[PBEsol] FeCoPt2(110) slab [Pmmm], film thickness 8.8 Å: N(E) within ~0.2 eV of EF = 0.992 states/eV per atom, spin polarisation in the vicinity of the Fermi level = -55.82 %, maximum site-projected spin moment = 3.095 μB
[PBE] TaWMoP3 [Amm2]: N(E) within ~0.2 eV of EF = 0.416 states/eV per atom
[PBE] rutile-type ruthenium dioxide(001) slab, film thickness 7.7 Å: N(E) within ~0.2 eV of EF = 0.491 states/eV per atom
[r2SCAN] PdNiGe(100) slab [Pmn2_1], film thickness 7.8 Å: N(E) within ~0.2 eV of EF = 0.585 states/eV per atom
[r2SCAN] AgCu2Sn(001) slab [Cmcm], film thickness 11.0 Å: N(E) within ~0.2 eV of EF = 0.336 states/eV per atom
[revPBE] Pd (palladium), (111) face, film thickness 8.9 Å: N(E) within ~0.2 eV of EF = 2.229 states/eV per atom
[PBE] Mn3Sn(0001) slab [P6_3/mmc], film thickness 4.3 Å (remark: doubtful): N(E) within ~0.2 eV of EF = 1.137 states/eV per atom
[PBEsol] FeNiAs4(11-20) slab [R-3m], film thickness 6.1 Å (remark: doubtful): N(E) within ~0.2 eV of EF = 0.625 states/eV per atom
[PBE+SOC] RuZr, film, in (110) orientation,, ≈11 Å thick, Ru → Mo substitution at the outermost Ru sites: N(E) within ~0.2 eV of EF = 0.903 states/eV per atom
[LDA] TaMoS4 [Pm]: N(E) within ~0.2 eV of EF = 0.449 states/eV per atom
[vdW-DF-C09] IrNiSi2 [Pmn21], (100) surface, 5.2 Å film: N(E) within ~0.2 eV of EF = 0.435 states/eV per atom
[PBEsol] ScHfRu2 [P4/mmm]: N(E) within ~0.2 eV of EF = 0.468 states/eV per atom, mean magnitude of the group velocity on the Fermi surface = 5.967 10⁵ m/s
[r2SCAN] TiSe (titanium monoselenide) [Pnma], (001) face, film thickness 15.7 Å: N(E) within ~0.2 eV of EF = 0.654 states/eV per atom
[PBE] MnP-type NiSi [Pnma], (100) surface, 15.3 Å film: N(E) within ~0.2 eV of EF = 0.428 states/eV per atom
[r2SCAN] PdTeSe(11-20) slab [P3m1], film thickness 9.8 Å: N(E) within ~0.2 eV of EF = 0.246 states/eV per atom
[PBE] zinc-blende cobalt mononitride(110) slab, film thickness 9.0 Å: N(E) within ~0.2 eV of EF = 0.630 states/eV per atom
[PBE] Ti2GaSeS2(100) slab [C2], film thickness 10.6 Å: N(E) within ~0.2 eV of EF = 0.706 states/eV per atom
[PBE] ordered W0.5Mo0.5(100) slab [Cmmm], film thickness 11.1 Å: N(E) within ~0.2 eV of EF = 0.915 states/eV per atom
[revPBE] Cu (copper), (111) face, film thickness 8.4 Å: N(E) within ~0.2 eV of EF = 0.342 states/eV per atom
[PBE] ordered W0.5Mo0.5Si2(110) slab [C2/m], film thickness 8.9 Å: N(E) within ~0.2 eV of EF = 0.474 states/eV per atom
[PBEsol] AuAg, film, in (11-20) orientation,, thickness ≈ 9 Å, indexed as {110} in the underlying cubic cell: N(E) within ~0.2 eV of EF = 0.323 states/eV per atom
[PBEsol] HfTiN(100) slab [Cmmm], film thickness 6.9 Å: N(E) within ~0.2 eV of EF = 0.706 states/eV per atom
[PBE] rutile VO2 [P42/mnm], (001) surface, 7.1 Å film: N(E) within ~0.2 eV of EF = 0.450 states/eV per atom, spin polarisation in the vicinity of the Fermi level = 96.40 %, maximum site-projected spin moment = 0.994 μB
[r2SCAN] TaAsCl [R3m], 2D form, 2 layers thick: N(E) within ~0.2 eV of EF = 0.457 states/eV per atom